Computed values

Within r²SCAN, monoclinic silicon dioxide (SiO2) (Cc, #9) is found to have a wavenumber of the lowest-lying optical phonon at the Brillouin zone centre (negative if imaginary) of 42.13 cm-1, a one-third of the trace of the high-frequency dielectric tensor of 2.139 and a long-wavelength refractive index n∞ averaged over polarisation directions of 1.463. In experiments on it, the refractive index is 1.47 (tridymite, at 589 nm, average over directions). In experiments on SiO2 (amorphous), the electronic permittivity is 2.098 (extrapolated from visible refractive index, refractive index dispersion).
Within GGA-PBEsol, Ti4MoWAl6 (C2/m) is found to have a wavenumber of the lowest-lying optical phonon at the Brillouin zone centre (negative if imaginary) of 120.9 cm-1.